Compound & System & Method & Remark & Result \\
\hline
vacuum-separated ZrO₂ (001) slab containing 4 cation planes and constructed from the non-centrosymmetric orthorhombic structure (space group Pca2_1) & polar axis c, in-plane lattice relaxed, with areas as cut, bare, faces named by its polarization as cut & r2SCAN+rVV10 & not checked against measurements; the film left that phase as it relaxed, and what it became depends on the search & effective coordination number (ECoN) of cation layer 1 from the positive polar face 5.1; effective coordination number (ECoN) of cation layer 2 from the positive polar face 6.2; effective coordination number (ECoN) of cation layer 3 from the positive polar face 6.2; effective coordination number (ECoN) of cation layer 4 from the positive polar face 5.1 \\
unsupported (001) nanosheet comprising 6 cationic layers of m-HfO₂ (P21/c) & with 1 HCl taken up on each face per 26 Å² cell & r2SCAN+rVV10 & not checked against measurements & layer-resolved ECoN averaged over both slab faces, cation layer 1 from the surface 5.5; layer-resolved ECoN averaged over both slab faces, cation layer 2 from the surface 6.7; layer-resolved ECoN averaged over both slab faces, cation layer 3 from the surface 6.7 \\
a free-standing (001) film of 6 cation layers cut from polar orthorhombic (Pca21) Hf0.5Zr0.5O2 & polar axis c, Hf and Zr in alternate planes, with 1 H2O taken up on each face per 26 Å² cell, faces named by its polarization as cut & r2SCAN+rVV10 & not checked against measurements; the film left that phase as it relaxed, and what it became depends on the search & effective coordination number (ECoN) of cation layer 1 from the positive polar face 6.0; effective coordination number (ECoN) of cation layer 2 from the positive polar face 6.5; effective coordination number (ECoN) of cation layer 3 from the positive polar face 6.4; effective coordination number (ECoN) of cation layer 4 from the positive polar face 6.3; effective coordination number (ECoN) of cation layer 5 from the positive polar face 6.5; effective coordination number (ECoN) of cation layer 6 from the positive polar face 5.7 \\